First-principles data

Formula  Symmetry  Functional  Lowest optical phonon at the zone centre (negative if imaginary) [cm⁻¹]
ordered Sr0.8Ba0.2O  I4/m, no. 87  r²SCAN  103.4